Q: What does DFT-PBEsol give for ScGaAlN3 in Imm2 (-3% biaxial strain in the (001) plane, other dimensions held)?
A: The total energy per atom referenced to zero strain is 34.33 meV per atom and the average in-plane stress (tensile positive) is -19.62 GPa.

Q: What does DFT-HSE06 give for In2Al5As4Bi3 in R3m (-1.6% uniaxial strain along [1-100])?
A: The total energy per atom referenced to zero strain is 1.594 meV per atom and the uniaxial tensile stress (negative in compression) is -1.266 GPa.

Task: estimate the DFT-PBEsol result for trigonal CdHg5Te6 in P3m1 (+0.8% uniaxial deformation along [0001]).
Answer: total energy per atom referenced to zero strain 0.356 meV per atom and uniaxial tensile stress (negative in compression) 0.424 GPa

Task: estimate the rVV10 result for Bi3AsSe6 in R3m (+2% biaxial strain in the (0001) plane, other dimensions held).
Answer: total energy per atom referenced to zero strain 7.453 meV per atom and average in-plane stress (tensile positive) 2.013 GPa

Task: estimate the DFT-PBEsol result for orthorhombic BaPb3S4 in Cmmm (+1.6% uniaxial deformation along [010]).
Answer: total energy per atom referenced to zero strain 2.681 meV per atom and uniaxial tensile stress (negative in compression) 1.912 GPa

Task: estimate the rMS-RPBEl result for orthorhombic TiSe2 in Pbcn (-2.4% (001) biaxial strain).
Answer: total energy per atom referenced to zero strain 9.357 meV per atom and average in-plane stress (tensile positive) -2.679 GPa

Q: What does SevenNet-l3i5 (machine-learned potential) give for InAl4P3As2 in Imm2 (-3.6% biaxial strain in the (001) plane)?
A: The total energy per atom referenced to zero strain is 19.04 meV per atom and the average in-plane stress (tensile positive) is -3.760 GPa.

Task: estimate the PET-MAD-S 1.6 (machine-learned potential) result for HfZrO4 in I-4m2 (-1.5% biaxial strain in the (001) plane).
Answer: total energy per atom referenced to zero strain 5.304 meV per atom and average in-plane stress (tensile positive) -3.971 GPa

Q: What does PBEsol+D3 give for Li2TlGaTe4 in I-4 (+2% uniaxial strain along [001], other dimensions held)?
A: The total energy per atom referenced to zero strain is 1.644 meV per atom and the uniaxial tensile stress (negative in compression) is 0.852 GPa.

Task: estimate the DFT-r2SCAN result for tetragonal Ag2HgGeS4 in I-42m (-3% (001) biaxial strain).
Answer: total energy per atom referenced to zero strain 7.414 meV per atom and average in-plane stress (tensile positive) -1.762 GPa

Task: estimate the MACE-MPA-0 (machine-learned potential) result for trigonal NaLi2AcP2 in P-3m1 (-3% (0001) biaxial strain).
Answer: total energy per atom referenced to zero strain 12.90 meV per atom and average in-plane stress (tensile positive) -3.389 GPa

Task: estimate the PET-OMat-S (machine-learned potential) result for rock-salt PbTe (+0.75% uniaxial deformation along [110]).
Answer: total energy per atom referenced to zero strain 0.216 meV per atom and uniaxial tensile stress (negative in compression) 0.252 GPa

Task: estimate the MACE-MPA-0 (machine-learned potential) result for hexagonal Ga2S3 in P6_1 (-2% (0001) biaxial strain).
Answer: total energy per atom referenced to zero strain 4.116 meV per atom and average in-plane stress (tensile positive) -1.528 GPa

Task: estimate the rSCAN result for tetragonal Al2Se2Te in I4_1md (-4.5% uniaxial deformation along [100]).
Answer: total energy per atom referenced to zero strain 11.91 meV per atom and uniaxial tensile stress (negative in compression) -2.889 GPa

Q: What does MACE-MPA-0 (machine-learned potential) give for C38-type MnAlGe (+2% (110) biaxial strain)?
A: The total energy per atom referenced to zero strain is 7.862 meV per atom and the average in-plane stress (tensile positive) is 4.095 GPa.

Q: What does DFT-PBEsol give for Sr3Ag2Mg2P4 in P-3m1 (+2% biaxial strain in the (10-10) plane, other dimensions held)?
A: The total energy per atom referenced to zero strain is 7.623 meV per atom and the average in-plane stress (tensile positive) is 2.572 GPa.

Q: What does TM give for tetragonal ordered Ge0.5Si0.5C in P-4m2 (+2.4% equibiaxial strain in (001), other strain components zero)?
A: The total energy per atom referenced to zero strain is 17.38 meV per atom and the average in-plane stress (tensile positive) is 10.55 GPa.

Task: estimate the DFT-r2SCAN result for cubic LiHfIrGe in F-43m (shear strain of +3% between the [001] and [110] directions).
Answer: total energy per atom referenced to zero strain 4.608 meV per atom and shear stress 3.273 GPa

Task: estimate the Stillinger-Weber (force field) result for 4H-ZnS in P6_3mc (shear strain of +6.75% between the [1-100] and [11-20] directions).
Answer: total energy per atom referenced to zero strain 7.447 meV per atom and shear stress 2.053 GPa

Q: What does DFT-PBEsol give for orthorhombic Ta2O5 in Cmmm (shear strain of +3.6% between the [100] and [010] directions)?
A: The total energy per atom referenced to zero strain is 0.674 meV per atom and the shear stress is 0.473 GPa.

Task: estimate the DFT-PBEsol result for CuBiW2O8 in P1 (+1% biaxial strain in the (001) plane, other dimensions held).
Answer: total energy per atom referenced to zero strain 2.144 meV per atom and average in-plane stress (tensile positive) 2.544 GPa

Task: estimate the DFT-PBEsol result for tetragonal MgB2GeN4 in I-42m (-1.2% uniaxial deformation along [100]).
Answer: total energy per atom referenced to zero strain 0.902 meV per atom and uniaxial tensile stress (negative in compression) -2.813 GPa

Q: What does DFT-r2SCAN give for tetragonal Al2SnSe in I-42d (+3% (110) biaxial strain)?
A: The total energy per atom referenced to zero strain is 16.09 meV per atom and the average in-plane stress (tensile positive) is 3.065 GPa.

Task: estimate the DFT-PBEsol result for monoclinic ordered Sn0.1Si0.3Ge0.6 in Cm (shear strain of +3.38% between the [010] and [100] directions).
Answer: total energy per atom referenced to zero strain 3.105 meV per atom and shear stress 1.283 GPa

Q: What does SevenNet-l3i5 (machine-learned potential) give for trigonal Fe2Si in P-3m1 (-0.5% (0001) biaxial strain)?
A: The total energy per atom referenced to zero strain is 0.823 meV per atom and the average in-plane stress (tensile positive) is -2.426 GPa.

Task: estimate the rVV10 result for W3MoSe2Te6 in P3m1 (+1.2% uniaxial strain along [1-100]).
Answer: total energy per atom referenced to zero strain 1.360 meV per atom and uniaxial tensile stress (negative in compression) 1.428 GPa

Task: estimate the PET-OMat-S (machine-learned potential) result for chalcopyrite-type CuPN2 (+0.75% uniaxial deformation along [110]).
Answer: total energy per atom referenced to zero strain 0.351 meV per atom and uniaxial tensile stress (negative in compression) 1.650 GPa

Task: estimate the DFT (LDA) result for cubic Cs2NaAlF6 in Fm-3m (+2% biaxial strain in the (001) plane).
Answer: total energy per atom referenced to zero strain 2.382 meV per atom and average in-plane stress (tensile positive) 1.233 GPa

Q: What does mBEEF give for tetragonal ordered CuIn0.5Al0.5S2 in I-42m (-3% uniaxial deformation along [001])?
A: The total energy per atom referenced to zero strain is 3.514 meV per atom and the uniaxial tensile stress (negative in compression) is -1.421 GPa.

Q: What does PET-MAD-S 1.6 (machine-learned potential) give for rhombohedral ordered Ga0.25Al0.75N in R-3m (-1% (0001) biaxial strain)?
A: The total energy per atom referenced to zero strain is 3.531 meV per atom and the average in-plane stress (tensile positive) is -6.792 GPa.

Q: What does rVV10 give for trigonal ordered W0.75Mo0.25STe in P3m1 (-3% equibiaxial strain in (0001), other strain components zero)?
A: The total energy per atom referenced to zero strain is 26.86 meV per atom and the average in-plane stress (tensile positive) is -6.868 GPa.

Q: What does BEEF-vdW give for CaNb2O6 in C2/m (-1% biaxial strain in the (001) plane)?
A: The total energy per atom referenced to zero strain is 1.946 meV per atom and the average in-plane stress (tensile positive) is -1.972 GPa.